formula; symmetry; method; bulk modulus [GPa]; lab value
lithium nickel aluminum oxide LiNi3AlO5; C2/m; r2SCAN+U; 192; -
Ga2Te5; I4/m; r2SCAN+rVV10; 24; -
lanthanum copper chloride La3CuCl3; Pm-3m; r2SCAN+rVV10; 52; -
intermetallic Mn3Pd5; P4/mmm; DFT-r2SCAN; 150; -
yttrium aluminum selenide Y3AlSe6; Cmc2_1; DFT-r2SCAN; 58; -
intermetallic Hf2TcAl; Fm-3m; DFT-r2SCAN; 160; -
Ce2CO; I4_1/amd; DFT-r2SCAN; 103; -
intermetallic Sc12Ni6In; Im-3; DFT-r2SCAN; 81; -
Ni4Sb3Se5; R3; r2SCAN+rVV10; 102; -
Mg2GeO4; Imma; DFT-r2SCAN; 161; Mg2GeO4 (olivine, Pnma): bulk modulus = 120 GPa (single crystal, 298 K, adiabatic)
sodium manganese tin sulfide Na2MnSnS4; P2/m; r2SCAN+rVV10; 55; -
rubidium potassium silver arsenide RbK2Ag3As2; R-3m; r2SCAN+rVV10; 29; -
titanium gold oxide Ti3AuO; Pm-3m; DFT-r2SCAN; 179; -
magnesium boride MgB4; Pnma; r2SCAN+rVV10; 166; -
ZnGeF6; R-3; DFT-r2SCAN; 36; -
strontium copper magnesium oxide SrCuMg14O16; Pmmm; r2SCAN+U; 156; -